1. Mg3Rh4Ti (R-3m, No. 166): r2SCAN meta-GGA unscreened intraband plasma energy 5.24 eV, unscreened plasma energy (minimum over polarisation directions) 4.98 eV, lowest plasmon energy 8.23 eV, solar-weighted absorptance of an optically thick sample 40 %, light transmittance τv of a 10 nm layer 22 %, hyperbolic window width 0.00 eV
2. Au2CoIrLa5 (Cmc2_1, No. 36), iridium-193 Mössbauer spectra: r2SCAN meta-GGA isomeric shift of iridium referred to Ir metal 3.40 mm/s
3. NiZn2 (Pnma, No. 62): r2SCAN meta-GGA CIE 1976 lightness 78, a* value 4, CIELAB b* 9, CIELAB chroma C* 10
4. YbMnF5 (C2/c): r2SCAN+U density of states effective mass for electrons 16 m0, Nc at 300 K 1.6e+21 cm^-3, splitting between the lowest CB and the next like-spin CB 0.00 eV, exchange splitting between the conduction band minima of the two spin channels 3.87 eV, mh* 4.3 m0, hole DOS effective mass 4.4 m0